Simulation summary

Crystal & Space group & lab value & Theory & Result \\
\hline
TiFeCo6 & P4/mmm & - & r2SCAN & volume 11 Å³/atom \\
ZnF2 & Pa-3 & ZnF2 (rutile, P42/mnm): refractive index 1.497 (single crystal) & r²SCAN shifted to the HSE06 gap & refractive index at long wavelengths 1.55; electronic permittivity 2.40; refractive index at 589 nm 1.56; Abbe number 84; onset of direct absorption at 1 per μm 7.07 eV; calculated onset above band gap 0.99 eV \\
Ti3ON3 & I-43m & - & r2SCAN & field gradient Vzz (Ti) -3.75 ×10²¹ V/m²; field gradient's asymmetry (Ti) 0.02; quadrupole coupling size (Ti) 22.4 MHz; highest NQR line (Ti) 4.80 MHz; field gradient Vzz (O) 1.10 ×10²¹ V/m²; field gradient's asymmetry (O) 0.00 \\
NaFe3V3O12 & P1 & - & r²SCAN+U shifted to the HSE06 gap & refractive index at long wavelengths 2.24; electronic permittivity 5.00; refractive index at 589 nm 2.26; birefringence at long wavelengths 0.095; birefringence at 589 nm 0.162; onset of direct absorption at 1 per μm 1.11 eV \\
Ga(SeH)Se & Pna21 & - & r²SCAN shifted to the HSE06 gap & refractive index at 589 nm (along a) 2.49; refractive index at 589 nm (along b) 2.47; refractive index at 589 nm (along c) 2.48 \\
CuMg6CoO8 & P4/mmm & - & r²SCAN+U & volume 9 Å³/atom \\
V2CoPt8 & C2/m & - & r2SCAN & nearest neighbours (V–Pt) 2.65 Å; nearest neighbours (Co–Pt) 2.70 Å \\
Ca2Rh5AlP2 & P4/mbm & - & r2SCAN & colour CIELAB (L*) 77; colour CIELAB (a*) -4; colour CIELAB (b*) 5; colour CIELAB (C*) 6 \\
YBi2TaO8 & Cmmm & - & r2SCAN & nearest neighbours (Ta–O) 1.99 Å; nearest neighbours (Bi–O) 2.18 Å; nearest neighbours (Y–O) 2.23 Å \\
La3PtAu3 & C2/m & - & r2SCAN & states at the Fermi level per eV per atom of its element (La 5d) 0.87; states at the Fermi level per eV per atom of its element (La 4f) 0.096; states at the Fermi level per eV per atom of its element (Pt 5d) 0.11; states at the Fermi level per eV per atom of its element (Au 5d) 0.053 \\
SrNiSn3 & Pmn21 & - & r2SCAN & field gradient Vzz (Sr) -4.64 ×10²¹ V/m²; field gradient's asymmetry (Sr) 0.54; quadrupole coupling size (Sr) 34.2 MHz; highest NQR line (Sr) 5.57 MHz; field gradient Vzz (Ni) -3.68 ×10²¹ V/m²; field gradient's asymmetry (Ni) 0.37 \\
Ni5Pt4Cu & C2/m & - & r2SCAN & elastic constant (C11) 345 GPa; elastic constant (C12) 180 GPa; elastic constant (C13) 128 GPa; elastic constant (C22) 306 GPa; elastic constant (C23) 185 GPa; elastic constant (C33) 343 GPa \\
Pt5Al & C2/m & - & r2SCAN & states at the Fermi level per eV per atom of its element (Pt 5d) 0.89; states at the Fermi level per eV per atom of its element (Al 3p) 0.13 \\
C14H16AuS6 & P-1 & - & r²SCAN+rVV10 & mean Bader basin volume (Au) 20.6 Å³; mean Bader basin volume (C) 9.4 Å³; mean Bader basin volume (H) 6.6 Å³; mean Bader basin volume (S) 25.8 Å³ \\
LaGa3SnS7 & P21/c & - & r2SCAN & electrons per atom (filled shells, Sn 5s) 1.9; band centre from the valence band top (filled shells, Sn 5s) -4.74 eV; electrons per atom (filled shells, Sn 5p) 1.6; electrons per atom (filled shells, S 3p) 4.7; band centre from the valence band top (filled shells, S 3p) -2.45 eV \\
NbVFe2Sb2 & Pm & - & r2SCAN & electrons per atom (filled shells, Sb 5s) 1.5; band centre from the Fermi level (filled shells, Sb 5s) -10.54 eV; electrons per atom (filled shells, Sb 5p) 3.6; band centre from the Fermi level (filled shells, Sb 5p) -4.09 eV \\
LiMgPdSn-type VFeCoAl & - & - & r2SCAN & elastic constant (C11) 318 GPa; elastic constant (C12) 113 GPa; elastic constant (C44) 142 GPa \\
Ca2Ag4Ga5 & Immm & - & r2SCAN & resistivity times mean free path along worst axis 35.2 ×10⁻¹⁶ Ω m² \\
SrAg2GeSeS3 & P1 & - & r2SCAN & r2SCAN gap without the coupling 0.72 eV \\
BaMg3Zn2 & P6/mmm & - & r2SCAN & unscreened plasma energy of free electrons 3.37 eV; least unscreened plasma energy over polarisations 2.81 eV; lowest plasmon 10.10 eV; plasmonic quality −ε1/ε2 at 633 nm 1.1; sunlight absorbed by an opaque piece 26 %; daylight through a 10 nm film 30 % \\
Ca2Co2Ir3B4 & Fmmm & - & r2SCAN & volume 13 Å³/atom \\
Rh5PdGa6 & Immm & - & r2SCAN & interband ε2 (3 eV) 11; interband ε2 (5 eV) 5.0 \\
Ba2Fe4CP3 & Amm2 & - & r2SCAN & mean Bader charge (Ba) 1.30 e; mean Bader charge (Fe) 0.55 e; mean Bader charge (C) -1.36 e; mean Bader charge (P) -1.14 e \\
Li2AgSn2 & I41/amd & - & r2SCAN & states at the Fermi level per eV per atom of its element (Ag 4d) 0.050; states at the Fermi level per eV per atom of its element (Sn 5s) 0.034; states at the Fermi level per eV per atom of its element (Sn 5p) 0.42 \\